{"formula": "corundum (alumina)", "case": "pair made of a Mg-on-Al substitution and a La-on-Al substitution (MgAl–LaAl), charge 0, spin 1/2, about C1 symmetry, nucleus: Al with 6 O at 1.79 to 2.00 Å, 1.97 Å from the atom with the most spin", "xc": "hybrid DFT (HSE06)", "remark": "the isotropic part lacks core polarization", "principal ²⁷Al hyperfine value (smallest in size) [MHz]": -13.2, "principal ²⁷Al hyperfine value (middle in size) [MHz]": -14.6, "principal ²⁷Al hyperfine value (largest in size) [MHz]": -15.4}
{"formula": "aluminum nitride (AlN)", "case": "pair made of a S-on-N substitution and a S-on-N substitution (SN–SN), charge -1, spin 1/2, about Cs symmetry, nucleus: Al with 3 N at 1.89 to 1.90 Å and 1 S at 2.25 Å, with the most spin", "xc": "hybrid DFT (HSE06)", "remark": "the isotropic part lacks core polarization", "principal ²⁷Al hyperfine value (smallest in size) [MHz]": 263, "principal ²⁷Al hyperfine value (middle in size) [MHz]": 264, "principal ²⁷Al hyperfine value (largest in size) [MHz]": 356}